compound, space group, case, method, remark, result
hydrogenated amorphous silicon nitride (SiN:H) with 20% H (modelled as Si44N62H26), -, "one H2 molecule, at one cell's lowest site, centred 2.2 Å from the nearest atom of the undisturbed glass, closest contact H to H 2.15 Å, at rest", r²SCAN+rVV10, the glass is a bond-switching model, highest harmonic frequency from the guest-only partial Hessian 4320 cm⁻¹; 2nd highest guest harmonic frequency in the frozen-host approximation 470 cm⁻¹; harmonic vibrational frequency of the guest's 3rd highest mode with the glass atoms frozen 410 cm⁻¹; harmonic vibrational frequency of the guest's 4th highest mode with the glass atoms frozen 340 cm⁻¹; harmonic vibrational frequency of the guest's 5th highest mode with the glass atoms frozen 320 cm⁻¹; harmonic vibrational frequency of the guest's 6th highest mode with the glass atoms frozen 210 cm⁻¹
reaction Ru(tmm)(CO)3* → Ru(CH2C(CH)CH2)(CO)3* + H* on Ru(0001) precovered with 10.1 H per nm², -, "1.59 nm² cell, tmm: trimethylenemethane", harmonic transition-state theory on RPBE//rev-vdW-DF2, "the search may have missed a lower arrangement of the layer; may be too fast, as any rise to the separated fragments isn't counted", "base-10 logarithm of the reaction probability per incident gas molecule at 300 °C, if not blocked by the layer -3.1"
wurtzite AlN with Lu on 8.33% of the cation sites, -, "(0001) film at +3% biaxial strain, one quasi-random Al44Lu4N48 cell, single domain", GGA-PBEsol, not checked against measurements, "33 component of the piezoelectric stress tensor e 2.55 C/m²; 31 component of the piezoelectric stress tensor e -0.56 C/m²; 15 component of the piezoelectric stress tensor e -0.13 C/m²; e31,eff of a substrate-clamped thin film -1.81 C/m²"
"Sc-substituted GaN in the zinc blende structure, with a Sc cation site fraction of 50%", -, "zero stress, one Ga24Sc24N48 special quasirandom structure (SQS)", r²SCAN+rVV10, -, a-axis lattice constant 4.677 angstrom
gas-phase reaction SrCp2 + H2O → SrCp(OH) + CpH, -, -, transition-state theory on CCSD(T)//PBE0-D3(BJ), not checked against measurements; the saddle lies below the separated products; the barrier from the reactants' complex may be much higher, common logarithm of the pseudo-unimolecular rate constant in s⁻¹ at 200 °C with the co-reactant at 100 Pa 0.1; common logarithm of the pseudo-unimolecular rate constant in s⁻¹ at 300 °C with the co-reactant at 100 Pa 0.9; common logarithm of the pseudo-unimolecular rate constant in s⁻¹ at 400 °C with the co-reactant at 100 Pa 1.2
ScAl, Pm-3m, "jump of one matrix scandium atom into an adjacent vacant scandium site, jump vector (1, 0, 0) in fractional coordinates, jump length 3.37 Å", r²SCAN + a wind-force scattering model, "this method missed its lab check; may depend on the cell's size; the crystal distorts easily, so it may depend on the cell; the calculated sign isn't robust; its sign is often wrong in transition metals", "K (= Z*_w·ρ, j ∥ jump direction, negative along the electron flow) 12 μΩ cm"
an isolated pair of neutral Ar and Rh atoms, -, "lowest electronic state found, spin-unrestricted", scalar-relativistic ωB97M-V, unlike r2SCAN's, net number of unpaired electrons at 0.25 Å 1; net number of unpaired electrons at 2.6 Å 1; net number of unpaired electrons at 2.8 Å 1; net number of unpaired electrons at 3 Å 1
hydrolysis of the Si-H bond of Si(GeH3)2F-H (SiGe cluster model) in water, -, "in neat water with 3 additional explicit waters, associative route", ωB97M-V/SMD//B3LYP-D4, this method missed its lab check; the change with temperature is unreliable, Gibbs free energy barrier at 80 °C (largest rise from the reactants or any preceding minimum) 88.5 kJ/mol; log10 of the reaction rate per bond in 1/s from the Eyring equation for pure water at 80 °C -0.2; Gibbs free energy barrier at 160 °C (largest rise from the reactants or any preceding minimum) 101.4 kJ/mol; log10 of the reaction rate per bond in 1/s from the Eyring equation for pure water at 160 °C 0.7
La4As3, I-43d, geometry optimized at the r²SCAN level, r²SCAN + SOC + Boltzmann transport with a constant mean free path, "the same calculation in r2SCAN missed its lab check; without dispersion, so weakly bound layers or chains may lie too far apart; the mean Hall coefficient's sign depends on the scattering that is assumed", ordinary low-field Hall coefficient R_H at 295 K (negative for electrons) -1.09 ×10⁻¹⁰ m³/C
the Σ77 (645)[11-2] symmetric tilt grain boundary in CsCl-type RhAl, -, -, r²SCAN + Landauer transport, this method missed its lab check on pure metals' clean boundaries; may not be converged, specific resistance 3.04 fΩ m²; average probability of electron reflection 56.1 %; Landauer conductance per unit cross-sectional area 0.1845 ×10¹⁵ S/m²
(101) surface of α-cristobalite SiO2 with 4.9 Q³ silanols/nm², -, "band of the Si-O stretch of OH bonded to Si (mixed with the motion of the slab's own bonds; bend of OH bonded to Si; one mode per cell) at the reacting site before the step O-HfCl3* + H2S → O-HfCl2(SH)* + HCl (earlier: HfCl4 binds at O-H and loses Cl as HCl), in-plane cell area of 1.6 nm²", GGA-PBEsol, -, mean bond distance of the stretching bonds 1.628 angstrom
indium gallium zinc oxide InGaZnO4, No. 10, "Tc incorporated on the Ga sublattice, ordered-cation model, N↑ − N↓ equivalent to 1 μB at q = +3 and 2 μB at q = +2", r²SCAN, one charge would lose its carrier to a band, "mass-weighted structural difference ΔQ = (Σ m_i ΔR_i²)^½ between charge states +3 and +2 1.93 amu^½ Å; largest atom displacement on changing charge state, +3/+2 0.06 angstrom"
monoclinic HfO2, P21/c, "F on O's site next to a vacancy of O, charge -2, spin 1/2, on the O site with 4 Hf at a mean 2.20 Å and the O site with 3 Hf at a mean 2.08 Å, about C1 symmetry, nucleus: Hf with 6 O at 2.13 to 2.32 Å, 3.17 Å from the atom with the most spin", HSE, "hardly checked against measurements for such a metal; the orbital term is left out, and may be large; the isotropic part lacks core polarization", ¹⁷⁷Hf isotropic hyperfine parameter a_iso 87.8 MHz; ¹⁷⁷Hf dipolar HFC A_dip (A∥ = A_iso + 2A_dip) 7.60 MHz
Ga dangling bond back-bonded to three N atoms near the interface of SiO2 on the polar faces of Al0.25Ga0.75N, -, "0.6 Å into the Al0.25Ga0.75N from interface 1, the metal face, (0001), of Al0.25Ga0.75N against SiO2, total charge 0, reaction: Ga• + H2O → Ga-OH + H", r²SCAN, "one path at one site in one model; the released atom ends up bonded, not free; may include a change elsewhere in the stack; the reactants have a lower arrangement; not checked against measurements", activation barrier in the forward direction 1.58 eV
gas-phase ligand exchange between ZnCl2 and Si2H6 to form ZnHCl and SiH3SiH2Cl, -, -, CCSD(T)//ωB97X-D3(BJ), "not checked against measurements; its basis overbinds saddles with such heavy atoms, so the barrier is probably too low", enthalpy barrier at 298 K with respect to the free reactants on the singlet potential energy surface 91.5 kJ/mol
CH3N on Si-terminated TiSi(210) (b < c < a setting), -, -, rev-vdW-DF2, -, net Bader charge of the adsorbate -1.29 e; work function change upon adsorption at one adsorbate per 0.97 nm² -0.34 eV; wavenumber of the stiffest harmonic adsorbate mode 2972 cm⁻¹